crystal; space group; case; functional; remark; result
B2 LuAu; -; -; PBEsol + Boltzmann transport with electron-phonon scattering; the same calculation in r2SCAN missed its lab check; "intrinsic (phonon-limited) resistivity ρ at 295 K 17.8 μΩ cm; EMFP at 295 K (ρλ product / phonon-limited resistivity) 6.36 nm"
reaction C6H6* → CHCHCHCHCHCH* on Rh(111); -; -; RPBE//rev-vdW-DF2; not checked against measurements; ΔE_rxn (species adsorbed separately) 0.85 eV
a-InZnO (In:Zn = 1:3); -; "Zn atom (neighbours O at 1.97, 1.99, 2.00 and 2.05 Å; nearest metal Zn at 2.96 Å; 3.71 Å from the defect) at an O vacancy (charge +2; the missing O was bonded to 3 In and 1 Zn; nearest metals Zn at 1.7 Å, In at 2.6 Å, In at 2.7 Å, In at 2.8 Å and Zn at 3.2 Å)"; HSE06 ΔSCF on r²SCAN geometries; "not checked against measurements; a learned potential made the glass; includes a lasting rearrangement of the glass; without the cell's charged background, about 0.2 eV higher per unit of positive charge"; Zn 2p core-level binding energy shift relative to the Zn average in the defect-free film 0.31 eV
solid Al(C11H22N3Si2)(Me)2 (C11H22N3Si2 has SMILES C[Si](C)(C)[N-]c1cccc(N[Si](C)(C)C)n1); -; molecular crystal, SG P21/c, 4 f.u./primitive cell; rev-vdW-DF2; -; "mass density 1.085 g/cm^3; lattice parameter (unique axis) 13.484 Å"
a free-standing (110) film of 6 cation layers cut from tetragonal (P42/nmc) Hf0.5Zr0.5O2; -; indexed on a 3.6 × 3.6 × 5.2 Å cell, Hf and Zr in alternate planes, with 2 H2O taken up on each face per 26 Å² cell; r²SCAN+rVV10; "not checked against measurements; it may have no barrier to the lower form; only metastable"; "average bond length of 4-fold coordinated surface O 2.23 Å; average net atomic charge (Bader) of surface oxygen with 4 cation neighbors -1.33 e; mean bond distance from surface OH to its 2 neighbouring cations 2.22 Å; Bader group charge averaged over surface OH species with 2-fold cation coordination -0.68 e"
Si; -; defect pair of germanium on a lattice site and the hydrogen interstitial, charge 0, spin 1/2, about C3v symmetry, nucleus: H with 1 Si at 1.58 Å and 1 Ge at 1.71 Å, part of the defect, 1.71 Å from the atom with the most spin; PBEsol on HSE06 geometries; "this charge is never the stable one; probably depends on the cell's size"; "isotropic hyperfine constant a of the ¹H nucleus -14.6 MHz; axial component b of the ¹H hyperfine tensor (with A∥ = a + 2b) 6.75 MHz; local spin population from Voronoi analysis 0.048 electrons"
reaction cyclo[CCHCHCHCH]* → CHCHCHCHC* on Si-terminated ZrSi2(021) (axes c < a < b); -; -; r²SCAN+rVV10//rev-vdW-DF2; not checked against measurements; ΔE_rxn (species adsorbed separately) 0.25 eV
CCH2CH2CH(O)CHC* + O* → CCHCH2CH(O)CHC* + OH* on W(110); -; -; harmonic transition-state theory on rev-vdW-DF2; this method missed its lab check on barriers; "log10 of the forward rate coefficient in s⁻¹ per surface site at 200 °C, for unit coverages of the reactants -1.4; log10 of the forward rate coefficient in s⁻¹ per surface site at 300 °C, for unit coverages of the reactants 1.1; log10 of the forward rate coefficient in s⁻¹ per surface site at 400 °C, for unit coverages of the reactants 2.9; log₁₀(k_−1/s⁻¹), reverse step, per site with θ = 1 for each reacting adsorbate, T = 300 °C 9.7"
alpha-Al2O3; R-3c; interstitial H, charge -1, no free-carrier scattering, 1e20 defects/cm³; HSE06 (partly with r²SCAN force constants) + T-matrix and Boltzmann transport; "the same calculation in r2SCAN missed its lab check on dopants that give free carriers; the defect's scattering is probably a little low"; "κ_lat perpendicular to c at 300 K 31.7 W/mK; c-axis lattice thermal conductivity κL at 300 K 33.1 W/mK"
ZnInGaO4; R3m; Fe on Zn's site, ordered model, charge +1, 5 unpaired electrons, no free-carrier scattering, 1e20 defects/cm³; PBEsol (partly with r²SCAN force constants) + T-matrix and Boltzmann transport; "the same calculation in r2SCAN missed its lab check on dopants that give free carriers; the defect's scattering is probably a little low; leaves out scattering by the defect's spin or reorientation; the real, disordered material conducts heat much less well"; "κ_lat perpendicular to c at 300 K 24.4 W/mK; c-axis lattice thermal conductivity κL at 300 K 18.1 W/mK"
Nb5Ge3; I4/mcm; r2SCAN structure; r²SCAN + spin-orbit coupling + Boltzmann transport with a constant relaxation time; the same calculation in r2SCAN missed its lab check on Hall coefficients for a constant mean free path; "low-field Hall coefficient R0 for H ∥ a at T = 295 K -13.6 ×10⁻¹⁰ m³/C; initial slope dρ_H/dB of the ordinary Hall resistivity at 295 K for B ∥ c (negative if electron-like) -4.06 ×10⁻¹⁰ m³/C; directionally averaged low-field Hall coefficient R0 at T = 295 K -10.4 ×10⁻¹⁰ m³/C"
BaPdSi (barium palladium silicide); P2_13; r²SCAN geometry; DFT-HSE06; -; ρ₀λ figure of merit in the constant-mean-free-path approximation 46.3 ×10⁻¹⁶ Ω m²
reaction Ir(MeCp)(cod)* + H* → Ir(cod)* + MeCpH* on Ir(111); -; MeCpH: 1-methylcyclopentadiene, cod: 1,5-cyclooctadiene; harmonic transition-state theory on optB88-vdW//rev-vdW-DF2; "the same calculation in rev-vdW-DF2 missed its lab check on barriers; the saddle is only one stage's, and another may be higher; DFT didn't follow the whole path"; "log10 of the forward rate coefficient in s⁻¹ per surface site at 200 °C, for unit coverages of the reactants 3.3; log10 of the forward rate coefficient in s⁻¹ per surface site at 300 °C, for unit coverages of the reactants 4.9; log10 of the forward rate coefficient in s⁻¹ per surface site at 400 °C, for unit coverages of the reactants 6.0; log₁₀(k_−1/s⁻¹), reverse step, per site with θ = 1 for each reacting adsorbate, T = 300 °C -14.4"
wurtzite AlN with Sc on 25% of the cation sites, with the dopants confined to every second basal plane; -; stress-free, Al36Sc12N48 cell; DFT-PBEsol; -; "basal-plane static dielectric constant at fixed strain 9.72; εzz (static, z ∥ c) at constant strain 11.81"
gas-phase ion-pair formation e⁻ + Me2SO2 → CH3SO2⁻ + CH3⁺ + e⁻; -; parent molecule: dimethyl sulfone; CCSD(T)//ωB97X-D3(BJ); not checked against measurements; 0 K thermochemical limit for the reaction 10.35 eV
gaseous VCl3(NHMe)⁺; -; singlet, cation of: trichloro(methylamido)vanadium; ωB97X-D3(BJ); the ion is at best metastable; ∠(Cl–V–N)_max 109 °
vacant O site with H and F introduced, near the interface of amorphous HfO2 on amorphous InGaZn4O7; -; distance from interface 1 into the amorphous HfO2: 0.2 Å; DFT-HSE06; one site in one model; net spin magnetic moment in charge state +2 0.00 μ_B
clean Ru(0001); -; "RuO4 adsorbed on a full inhibitor layer of thiophene (bound by thiophene → C4H4S*; 2.5 per nm²), less one molecule per cell,, 1.57 nm² surface unit cell"; r²SCAN+rVV10; -; "shortest oxygen–ruthenium distance, from the molecule to the surface 1.91 Å; z-position of the precursor Ru relative to the top heavy atom of the undisturbed layer 0.5 Å; total Bader charge of the adsorbed molecule -1.85 e"
HF* dissociation to F* and H* on the Mo(321) surface; -; -; RPBE//rev-vdW-DF2; -; "activation barrier relative to the adsorbed reactant 0.18 eV; ETS relative to the gas-phase reactant -0.10 eV"
amorphous indium gallium zinc oxide with an atomic ratio of In:Ga:Zn = 1:3:2; -; O atom (neighbours Ga at 1.81 Å (which has 4 O), In at 2.11 Å (5 O), In at 2.24 Å (6 O)), pristine, quenched model 4; LAK ΔSCF on r²SCAN geometries; "not checked against measurements; a learned potential made the glass"; O 1s core-level binding energy shift relative to the O average in the defect-free film -0.65 eV
Hf/GaS monolayer with one upper-face S monovacancy (one Hf atom, no substrate); -; -; r²SCAN+rVV10; "not checked against measurements; assumes that the spin changes freely; leaving the opening costs more"; through-plane migration barrier across the sheet from the deepest site 3.90 eV
amorphous Ta2O5 with 4.7 OH per nm²; -; reaction O-H* + Ru(dmbd)(CO)3 → O-Ru(CO)3(dmbd·H)* (Ru(dmbd)(CO)3 = tricarbonyl(2,3-dimethylbutadiene)ruthenium), 1.27 nm² cell, gas at 10 Pa; transition-state theory on HSE06-D3(BJ)//r²SCAN+rVV10; "r2SCAN+rVV10 missed its lab check on sticking probabilities; a lower path may exist; one patch of a glass that a learned potential made; the product can fall back, so it assumes a further step that takes 1 s; the slab has a lower form"; "log10 of the site-normalised net rate (s⁻¹) at 150 °C, parallel reactions not considered -2.6; log10 of the site-normalised net rate (s⁻¹) at 250 °C, parallel reactions not considered -4.4; log10 of the site-normalised net rate (s⁻¹) at 350 °C, parallel reactions not considered -6.2; log10 of the site-normalised net rate (s⁻¹) at 450 °C, parallel reactions not considered -7.4"
wz-AlN with a cation-site In concentration of 4.17%; -; zero stress, single Al46In2N48 SQS, homogeneous polarization switching via the nonpolar h-BN-like phase; DFT-PBEsol; "the same calculation in r2SCAN+rVV10 missed its lab check; real films switch at far lower fields"; "intrinsic Ec from the steepest slope of the path (forward) 29.1 MV/cm; intrinsic Ec from the steepest slope of the path (backward) 29.1 MV/cm"
gas-phase reaction Zr(SMe)4 → Zr(SMe)3 + SMe; -; -; ωB97M(2)//PBE0-D3(BJ); not checked against measurements; bond strength as the dissociation enthalpy at T = 298 K 359.3 kJ/mol
amorphous Ga2O3; -; "O atom (bonded to 3 Ga; 3.73 Å from the defect) at an O vacancy (charge +2; the missing O was bonded to 3 Ga; nearest metals Ga at 1.9 Å, Ga at 2.1 Å, Ga at 2.3 Å, Ga at 3.0 Å and Ga at 3.1 Å)"; DFT-r2SCAN; "such values missed their lab check; a learned potential made the glass; includes a lasting rearrangement of the glass"; "¹⁷O C_Q 5.09 MHz; η (EFG) 0.50"
bond scission in CHCHCHC* to give CHCHC* and CH* on NiSi(010) with a mixed Ni–Si termination (axis convention b < a < c); -; -; harmonic transition-state theory on RPBE//rev-vdW-DF2; the surface itself rearranges; "200 °C forward rate constant, log10(k/s⁻¹) -5.6; 300 °C forward rate constant, log10(k/s⁻¹) -2.3; 400 °C forward rate constant, log10(k/s⁻¹) 0.0; log₁₀(k_−1/s⁻¹), reverse step, per site with θ = 1 for each reacting adsorbate, T = 300 °C -2.0"
aqueous conversion of [Ta(H2NSO3)(OH)4(H2O)] (distorted octahedral, singlet, ligand bound by 1 sulfuryl O) to [Ta(H2NSO3)(OH)4] (octahedral, singlet, ligand bound by 1 amide N and 1 sulfuryl O); -; "balanced by liquid water; ligand, in any protonation state: sulfamate"; ωB97M-V/SMD//B3LYP-D4 with no outer waters; not checked against measurements; standard Gibbs free energy change at 25 °C 17.2 kJ/mol
a-SiCN:H (39 at.% H, Si36N22C28H54); -; reaction Si-CH3 + H2S → Si-SH + CH4 of one molecule with one Si-CH3 bond, one typical scissile bond of 1.85 Å, first coordination shell of the attacked Si: 1 H, 2 N, 1 C, of the leaving C: 3 H, 1 Si at 110°, 111° and 111° from the bond; rev-vdW-DF2 on r²SCAN+rVV10 geometries; "barely checked against measurements; the glass is a bond-switching model; probably about 0.2 eV too low, to judge by coupled cluster on molecules"; "energy of the transition state with respect to the separated reactants (free molecule and glass) 1.97 eV; ΔE‡ relative to the molecule's lowest minimum beside the bond 2.45 eV"
gas-phase reaction SiH(NMe2)3 + HF → SiF(NMe2)3 + H2; -; -; ωB97M-V//PBE0-D3(BJ); -; "ΔH(298 K) of reaction -155.0 kJ/mol; Gibbs free energy of reaction at 298 K and 1 bar -149 kJ/mol; Gibbs free energy of reaction at 500 K and 1 bar -145 kJ/mol; Gibbs free energy of reaction at 700 K and 1 bar -142 kJ/mol"
As2Se3; C2/m; germanium dopant on an arsenic site, 4i Wyckoff site, 6 Se neighbours, mean distance 2.68 Å, most favourable growth conditions, Δμ_Ge = -0.49 eV and Δμ_As = 0 eV relative to the elemental phases; r²SCAN+rVV10 with HSE06 band edges; not checked against measurements; "formation energy at the VBM for charge state +1 0.18 eV; formation energy at the VBM for charge state 0 0.53 eV; formation energy at the VBM for charge state -1 1.03 eV; defect formation enthalpy with the Fermi energy at midgap 0.50 eV"
antiparallel-stacked ZrSe2 bilayer in the AbC AcB configuration; -; stacking listed bottom to top, anions in uppercase, symmetric dual-gate doping, electronic temperature 300 K, fixed atomic positions, step = top minus bottom vacuum potential, both extrapolated to the midplane between the outermost atoms; rev-vdW-DF2; the same calculation in r2SCAN+rVV10 missed its lab check; "potential step at a hole density of 3×10¹³ cm⁻² 46.9 mV; potential step at a hole density of 1×10¹³ cm⁻² 59.9 mV; potential step at a hole density of 0.3×10¹³ cm⁻² 76.5 mV; electrostatic potential step Δφ in the undoped limit 89.0 mV; potential step at an electron density of 0.3×10¹³ cm⁻² 69.2 mV; potential step at an electron density of 1×10¹³ cm⁻² 43.2 mV"
wurtzite GaN with Ca on 8.33% of the cation sites and Si on 8.33% of the cation sites; -; stress-free, one quasi-random Ga40Ca4Si4N48 cell, uniform polarization reversal through the layered hexagonal structure; r²SCAN+rVV10; "this method missed its lab check; real films switch at far lower fields"; "intrinsic Ec from the steepest slope of the path (forward) 42.8 MV/cm; intrinsic Ec from the steepest slope of the path (backward) 44.5 MV/cm"